DFT results

r²SCAN+rVV10 predicts that the reaction MgCl* + F* → Mg vacancy + MgFCl(g) at a top Mg atom (originally bonded to 5 F) on MgF2(110) (1.58 nm² cell) (remark: not checked against measurements; a state may be metastable) has a desorption energy of the etch product of 5.14 eV.

ωB97M-V//ωB97X-D3(BJ) gives the gas-phase dissociation C5Me5⁻ → C10H14⁻ (SMILES C=C1C(C)=C(C)C(C)=C1C) + H (parent molecule: pentamethylcyclopentadienyl radical) (remark: not checked against measurements) a dissociation energy at 0 K of 3.30 eV.

r²SCAN+rVV10 gives the ligand transfer O* + Hacac → O-H* + acac*, which hands acac to a top Zn atom (originally bonded to 3 O) on clean (101̄0)-oriented slab of wurtzite ZnO (1.34 nm² cell) a length of the new O-Zn bond in the product of 1.95 Å and a length of the new H-O bond in the product of 0.99 Å.

ωB97M-V//ωB97X-D3(BJ) predicts that gaseous GaH2(NiPr2) (name: (diisopropylamido)dihydridogallium) (remark: the ion is at best metastable) has a Ga 4p share of the extra electron's orbital in the relaxed anion of 62 %, a Ga 4s share of the extra electron's orbital in the relaxed anion of 13 %, a N 2p share of the extra electron's orbital in the relaxed anion of 10 %, a H 1s share of the extra electron's orbital in the relaxed anion of 9 % and a root-mean-square radius of the extra electron's orbital in the relaxed anion of 2.2 Å.

r2SCAN meta-GGA gives an O atom (bonded to 2 In and 2 Zn; 3.37 Å from the defect) at an O vacancy holding one H (charge +1; as H on metal; the missing O was bonded to 2 In and 1 Zn; nearest metals Zn at 1.9 Å, In at 2.1 Å, In at 2.3 Å, Ga at 3.2 Å and Ga at 3.3 Å) in non-crystalline InGaZnO₄ formed by cooling at 270 kelvin per picosecond (remark: not checked against measurements; a learned potential made the glass; without the cell's charged background, about 0.2 eV higher per unit of positive charge; with the core hole its sign may differ) an initial-state O 1s binding-energy shift (relative to its element's mean in the defect-free film) of -0.11 eV and an initial-state O 1s binding-energy shift (relative to the same atom without the defect) of 0.14 eV.

LAK on r²SCAN geometries gives a Zn atom (bonded to 4 O; 2.84 Å from the defect) at interstitial H (charge +1; as a hydroxyl; nearest metals In at 2.5 Å, Zn at 2.6 Å, In at 2.8 Å, In at 2.8 Å and Zn at 2.8 Å) in amorphous phase of In-Ga-Zn-O with 3:1:1 cation stoichiometry (remark: such values missed their lab check; a learned potential made the glass; includes a lasting rearrangement of the glass) a quadrupole coupling C_Q of ⁶⁷Zn of 23.8 MHz.

harmonic transition-state theory on r²SCAN+rVV10//rev-vdW-DF2 gives the reaction HMe-amd* → Me-amd* + H* on Ni/Si-terminated NiSi(111) (HMe-amd: N,N'-dimethylacetamidine, Me-amd: N,N'-dimethylacetamidinate) (remark: the same calculation in rev-vdW-DF2 missed its lab check on barriers) a log10 of the forward rate constant in s⁻¹ (200 °C) of 7.3, a log10 of the forward rate constant in s⁻¹ (300 °C) of 8.4, a log10 of the forward rate constant in s⁻¹ (400 °C) of 9.2, a log10 of the backward rate constant in s⁻¹ (300 °C, per site at unit coverages) of 3.8 and a log10 of the reaction probability per collision from the gas (300 °C) of 0.0.

DFT (PBEsol) gives the band of the antisymmetric Hf-Cl stretch of Cl bonded to Hf (the lower in wavenumber of 2 such; one mode per cell) at the reacting site after the step Hf-O-H* + HfCl4 → Hf-O-HfCl3* + HCl (earlier: HfCl4 binds at O-H and loses Cl as HCl, then H2O replaces the grafted group's Cl with OH, releasing HCl (three times)) on OH-terminated α-cristobalite SiO₂(101) with 4.9 single Si-OH groups per nm² (1.6 nm² cell) (remark: such values missed their lab check in r2SCAN+rVV10; the product may have lower forms; less sure, as it couples to atoms that were held) a harmonic wavenumber of 306 cm-1.